Simulation summary

| crystal | symmetry | case | measured | method | remark | surface energy [J m-2] |
|---|---|---|---|---|---|---|
| hexagonal dimanganese phosphide (Mn2P) | P-62m, no. 189 | (10-10) face, d_slab = 15.6 Å | - | PET-OMat-S (machine-learned potential) | - | 2.0 |
| monoclinic CuInSSe | Cc, no. 9 | (010) face, d_slab = 12.2 Å | - | MACE-MPA-0+D3(BJ) (machine-learned potential) | - | 0.6 |
| orthorhombic In2AlAs2Sb | Imm2, no. 44 | (100) face, d_slab = 8.7 Å | - | DFT-r2SCAN | - | 0.5 |
| anatase-type zirconium dioxide | I41/amd, no. 141 | (001) face, d_slab = 5.3 Å | ZrO2 (amorphous): mean surface energy 0.5 J/m² (surface in air, drop solution calorimetry) | SCAN | doubtful: it includes the strain energy of another functional's geometry | 1.3 |
| hexagonal NbZrN2 | P-6m2, no. 187 | (11-20) face, d_slab = 9.1 Å | - | DFT-r2SCAN | doubtful: it includes the strain energy of another functional's geometry | 2.5 |
| tetragonal BaCu2As2 | I4/mmm, no. 139 | (101) face, d_slab = 7.9 Å | - | DFT-PBE | doubtful: it includes the strain energy of another functional's geometry | 0.5 |
| PdNi5 | C2/m | (100) surface, 6.2 Å film | - | PET-OMat-S (machine-learned potential) | - | 2.1 |
| NiAs-type PtBi | P63/mmc | (11-20) surface, 6.5 Å film | - | DFT (LDA) | - | 0.9 |
| trigonal GaAlPAs | P3m1, no. 156 | (11-20) face, d_slab = 7.9 Å | - | DFT (LDA) | doubtful: it includes the strain energy of another functional's geometry | 0.8 |
| rhombohedral ReRu | R-3m, no. 166 | (10-10) face, d_slab = 6.3 Å | - | RPBE | doubtful: it includes the strain energy of another functional's geometry | 2.7 |
| stishovite (silica) | P42/mnm, no. 136 | (110) face, d_slab = 15.0 Å | SiO2 (amorphous): mean surface energy 0.26 J/m² (siloxane (Si-O-Si) surface) | non-SCC DFTB (tight binding) | - | 0.7 |
| CoNi2Si6 | P-3m1 | (10-10) surface, 13.1 Å film | - | DFT (LDA) | doubtful: it includes the strain energy of another functional's geometry | 1.9 |
| HfWCo | Fmmm | (110) surface, 4.3 Å film | - | MACE-MPA-0 (machine-learned potential) | - | 2.1 |
| rhombohedral CdZnO2 | R3m, no. 160 | (11-20) face, d_slab = 8.4 Å | - | PBE+D3(BJ) | - | 1.1 |
| tetragonal Pb4SnSe5 | I4/mmm, no. 139 | (100) face, d_slab = 8.6 Å | - | DFT-PBEsol | - | 0.4 |
| rutile tin dioxide | P42/mnm, no. 136 | (100) face, d_slab = 4.8 Å | - | revPBE | doubtful: it includes the strain energy of another functional's geometry | 0.9 |